{"formula": "NaSbF6", "sg": "Fm-3m", "case": "+3% uniaxial strain along [111]", "xc": "r²SCAN", "remark": "doubtful", "shortest Na nearest-neighbour distance [Å]": 2.252, "maximum first-shell Na–neighbour separation r_max [Å]": 2.252, "mean transverse normal strain [%]": -1.288}